{"compound": "AgCo₄Sc₅", "space_group": "P4/mmm", "method": "r²SCAN+rVV10", "formation energy [eV/atom]": -0.30}
{"compound": "TiHfAs(110) surface", "space_group": "I4/mmm", "method": "r2SCAN meta-GGA", "surface energy [J/m2]": 1.84}
{"compound": "Co₂NdGe₂", "space_group": "I4/mmm", "method": "r2SCAN meta-GGA", "bulk modulus [GPa]": 114}
{"compound": "GaZnON", "space_group": "Pca2₁", "method": "HSE06 hybrid DFT", "calculated least direct gap [eV]": 2.71, "calculated band gap with spin-orbit coupling [eV]": 2.71}
{"compound": "Pb4P3", "space_group": "R-3m", "method": "r²SCAN+rVV10", "formation energy [eV/atom]": -0.01}
{"compound": "MoSeS", "space_group": "P3̄m1", "method": "the study of doping limits (r²SCAN+rVV10, against HSE06's band edges)", "n-type doping limit below the conduction-band bottom [eV]": -0.92, "p-type doping limit above the valence-band top [eV]": -0.99}
{"compound": "BiAlCdTe", "space_group": "R3m", "method": "r2SCAN meta-GGA", "volume [Å³/atom]": 33.5}
{"compound": "Ru₂DyP₂", "space_group": "I4/mmm", "method": "r2SCAN meta-GGA", "bulk modulus [GPa]": 178}
{"compound": "Bi₈Se₉", "space_group": "R3̄m", "method": "r²SCAN+D4", "shear modulus [GPa]": 18, "Young's modulus [GPa]": 46}
{"compound": "PbPd₂₄Co₇", "space_group": "Pm3̄m", "method": "r2SCAN meta-GGA", "largest atomic moment [μB]": 2.32, "magnetisation [T]": 0.55, "size of the spin polarisation at Fermi level [%]": 65, "lead of parallel spins over the best other order [meV per magnetic atom]": 13}
{"compound": "beta′-MoO₃", "space_group": "P2₁/c", "method": "r²SCAN+U+rVV10", "magnetic moment [μB/atom]": 0.00}
{"compound": "CuGa5Te8", "space_group": "C2", "method": "HSE06 hybrid DFT", "calculated least direct gap [eV]": 0.83}
{"compound": "SnMgO₃(001) surface", "space_group": "Cmcm", "system": "atoms: as cut", "method": "band alignment in G0W0 (on r²SCAN's bands)", "remark": "from the mean of two faces 1.9 eV apart", "ionisation energy by G0W0 [eV]": 7.22, "electron affinity by G0W0 [eV]": 2.67}
{"compound": "Sn₂LiAs₃", "space_group": "Cc", "method": "r2SCAN meta-GGA", "formation energy [eV/atom]": -0.27}
{"compound": "MoSc₂O₆", "space_group": "P321", "method": "the study of doping limits (r²SCAN, against HSE06's band edges)", "p-type doping limit above the valence-band top [eV]": 2.36, "n-type doping limit below the conduction-band bottom [eV]": 0.05}
{"compound": "YSc2Rh", "space_group": "Pnma", "method": "r2SCAN meta-GGA", "largest atomic moment [μB]": 0.08, "magnetisation [T]": 0.07, "size of the spin polarisation at Fermi level [%]": 11}
{"compound": "NiMg₆(110) surface", "space_group": "Cmcm", "system": "spin polarization neglected", "method": "r2SCAN meta-GGA", "work function [eV]": 3.62}
{"compound": "NbAg₂KSe₄", "space_group": "Ama2", "system": "Zr substituting for Nb", "method": "r²SCAN+rVV10, against HSE06's band edges", "defect's deepest level, from the nearer band edge [eV]": 0.30, "defect's acceptor level, above the valence-band top [eV]": 0.30}
{"compound": "ordered In₀.₇₅Ga₀.₂₅P(110) surface", "space_group": "P4̄3m", "method": "band alignment in G0W0 (on r²SCAN's bands)", "ionisation energy by G0W0 [eV]": 6.02, "electron affinity by G0W0 at the most stable face [eV]": 4.34}
{"compound": "PdFe₂", "space_group": "Fd3̄m", "system": "interstitial C", "method": "r2SCAN meta-GGA", "binding energy of one added C atom [eV]": -2.15, "volume that one added C atom takes up [Å³]": 9.1, "change of the cell's net moment with one C atom added [μB]": -1.42}
{"compound": "Ac2HgCd", "space_group": "Fm-3m", "method": "r2SCAN meta-GGA", "remark": "the magnetic order is undecided", "largest atomic moment [μB]": 0.09, "magnetisation [T]": 0.04, "size of the spin polarisation at Fermi level [%]": 40, "lead of parallel spins over the best other order [meV per magnetic atom]": 3}
{"compound": "NaGeTaO₅", "space_group": "C2/c", "method": "HSE06 hybrid DFT", "magnetic moment [μB/atom]": 0.00}
{"compound": "CaLi₂GeO₄", "space_group": "I4̄2m", "method": "r²SCAN+rVV10", "formation energy [eV/atom]": -2.50}
{"compound": "CuGeAsS(010) surface", "space_group": "Pmn2₁", "method": "RPBE", "adsorption energy of H by RPBE [eV]": 0.48}